Computed values

InPtTh (No. 189), neutral Th on the In site (Th_{In}), 27-atom cell / DFT (r2SCAN) / average outward movement of the atoms coordinating the defect site 0.057 Å / largest displacement magnitude among host-lattice atoms 0.138 Å
Sn₇Co₃ (No. 229), neutral Sn vacancy (V_{Sn}) (4-fold site), 40-atom cell / DFT (r2SCAN) / average outward movement of the atoms coordinating the defect site 0.162 Å / largest displacement magnitude among host-lattice atoms 0.226 Å
SnZrScC (No. 187), neutral Sc on the Zr site (Sc_{Zr}), 32-atom cell / DFT (r2SCAN) / average outward movement of the atoms coordinating the defect site 0.017 Å / largest displacement magnitude among host-lattice atoms 0.024 Å
Zr5AlC2 (P-6m2), neutral C vacancy, 32-atom cell / DFT (r2SCAN) / average outward movement of the atoms coordinating the defect site 0.068 Å / largest displacement magnitude among host-lattice atoms 0.070 Å
Al₄N₃P (No. 156), neutral Al vacancy (V_{Al}) (site 3 of 4), 32-atom cell / DFT (r2SCAN) / average outward movement of the atoms coordinating the defect site 0.173 Å / largest displacement magnitude among host-lattice atoms 0.332 Å
Mo₃W₂Ta₃P₈ (No. 6), neutral W on the Ta site (W_{Ta}) (site 2 of 3), 32-atom cell / DFT (r2SCAN) / average outward movement of the atoms coordinating the defect site -0.026 Å / largest displacement magnitude among host-lattice atoms 0.028 Å
PdBiSe (P3m1), neutral Se vacancy, 27-atom cell / DFT (r2SCAN) / average outward movement of the atoms coordinating the defect site -0.011 Å / largest displacement magnitude among host-lattice atoms 0.062 Å
InPt₄P (No. 123), neutral P on the In site (P_{In}), 24-atom cell / DFT (r2SCAN) / average outward movement of the atoms coordinating the defect site -0.165 Å / largest displacement magnitude among host-lattice atoms 0.366 Å
AlGa₆N₇ (No. 8), neutral Ga on the N site (Ga_{N}) (site 2 of 7), 28-atom cell / DFT (r2SCAN) / average outward movement of the atoms coordinating the defect site 0.291 Å / largest displacement magnitude among host-lattice atoms 0.349 Å
Sn₂CdMg₃O₈ (No. 44), neutral Cd on the Mg site (Cd_{Mg}) (4-fold site), 28-atom cell / DFT (r2SCAN) / average outward movement of the atoms coordinating the defect site 0.120 Å / largest displacement magnitude among host-lattice atoms 0.130 Å
Nb3W4 (R-3m), neutral Nb-on-W antisite (next to 4 Nb and 4 W), 28-atom cell / DFT (r2SCAN) / average outward movement of the atoms coordinating the defect site 0.018 Å / largest displacement magnitude among host-lattice atoms 0.024 Å
GaFe₆Mn (No. 187), neutral Ga on the Fe site (Ga_{Fe}) (site 2 of 2), 24-atom cell / DFT (r2SCAN) / average outward movement of the atoms coordinating the defect site 0.015 Å / largest displacement magnitude among host-lattice atoms 0.079 Å